Computed values

amorphous InGaZnO4 of low density (4.75 g/cm³), O atom (bonded to 1 In, 1 Ga and 1 Zn; 2.85 Å from the defect) at interstitial H (charge -1; as H on metal; nearest metals Zn at 1.6 Å, In at 2.1 Å, Zn at 2.1 Å, Ga at 3.0 Å and In at 3.2 Å) by r2SCAN (remark: such values missed their lab check; a learned potential made the glass; usually not the lowest form at this charge) -> quadrupole coupling C_Q of ¹⁷O 5.19 MHz, field-gradient asymmetry η 0.11